Simulation summary

hexagonal BN [P-6m2], P = 4.5 GPa
functional: HSE06+BSE
remark: doubtful: the result may have an error that comes from the set-up or the analysis
first bright exciton energy E_X: 5.201 eV